{"formula": "α-tellurium dioxide (101) surface", "sg": "P4₁2₁2, #92", "case": "4.1 Å film", "xc": "DFT (LDA)", "ionisation energy [eV]": 6.07}
{"formula": "Zr₄Cu₂Au₂AlGa₃", "sg": "Cmm2, #35", "xc": "DFT-r2SCAN", "mean bond length at the Cu site for 8-fold coordination [Å]": 2.610}
{"formula": "brownmillerite barium indate", "case": "Cd substituting for In (6-fold site), 1 in 8", "xc": "DFT-HSE06", "remark": "doubtful: it includes the strain energy of another functional's geometry", "substitution energy [eV]": 3.23}
{"formula": "Y₅PtZn₄", "sg": "P4/mmm, #123", "xc": "DFT (LDA)", "density of states within about 0.2 eV of the Fermi energy [states/eV per atom]": 0.873}